Cr substituting for Au in δ-AuSn [P63/mmc] (1 in 16) was studied in r2SCAN+rVV10, where its spin polarization ratio near the Fermi energy equals -4.40 % and its largest local magnetic moment (spin contribution) equals 3.772 Bohr magnetons.
Br at the Cl position (6-fold site) in Suzuki-type Li6FeCl8 (12.5% Br) was studied in DFT-r2SCAN, where its spin polarization ratio near the Fermi energy equals -100 %, its net spin magnetisation per cell equals 4 Bohr magnetons and its largest local magnetic moment (spin contribution) equals 3.606 Bohr magnetons.
Within DFT-r2SCAN, Mo at the vanadium position in a sheet of Se5 V1 (1 in 6) is found to have a spin polarization ratio near the Fermi energy of 24.69 %, a net spin magnetisation per cell of 5.859 Bohr magnetons and a largest local magnetic moment (spin contribution) of 1.312 Bohr magnetons.
Sb at the Si position (site 2 of 3) in Fe11 Si5 [Pm-3m] (1 in 10) was studied in optB86b-vdW (remark: doubtful: the average over energy may be far from the value at the Fermi level itself, and can even change the other way), where its spin polarization ratio near the Fermi energy equals 31.43 %.
K1 Li1 Na1 Ni1 O2 [I-4m2] was studied in DFT-r2SCAN, where its spin polarization ratio near the Fermi energy equals -100 %, its largest local magnetic moment (spin contribution) equals 0.771 Bohr magnetons and its enthalpy of mixing ΔH_mix from the I4/mmm end members KNa2NiO2 and KLi2NiO2 equals 35.11 meV atom⁻¹.
Zn at the Al position (site 1 of 4) in Al2 Cu3 Ni1 [P3m1] (25% Zn) was studied in DFT-r2SCAN, where its spin polarization ratio near the Fermi energy equals -14.57 % and its largest local magnetic moment (spin contribution) equals 0.431 Bohr magnetons.
Ba3Fe2InO9 [P-3m1] was studied in DFT-r2SCAN (remark: doubtful), where its spin polarization ratio near the Fermi energy equals 52.50 %.
Within vdW-DF2, Al4 Fe5 Si1(110) [P4/mmm] (4.0 Å film) is found to have a spin polarization ratio near the Fermi energy of -54.34 % and a largest local magnetic moment (spin contribution) of 1.843 Bohr magnetons.
Within DFT-HSE06, Mn1 Ni2 Zn1(110) [Fm-3m] (6.0 Å film) (remark: doubtful) is found to have a spin polarization ratio near the Fermi energy of 22.03 %.
Mn substituting for Ti in HfTiIr4Zn2 [P4/mmm] (1 in 4) was studied in DFT-PBEsol, where its spin polarization ratio near the Fermi energy equals 38.21 %, its net spin magnetisation per cell equals 3.529 Bohr magnetons and its largest local magnetic moment (spin contribution) equals 3.216 Bohr magnetons.
Co at the vanadium position (site 1 of 3) in O6 Ti1 V3 [R3m] (1 in 9) was studied in r2SCAN+rVV10, where its spin polarization ratio near the Fermi energy equals -1.71 %, its net spin magnetisation per cell equals 7.02 Bohr magnetons and its largest local magnetic moment (spin contribution) equals 2.102 Bohr magnetons.
The (001) surface of EuGa [C2/m] (10.5 Å film) was studied in DFT-PBEsol, where its spin polarization ratio near the Fermi energy equals 52.92 % and its largest local magnetic moment (spin contribution) equals 6.898 Bohr magnetons.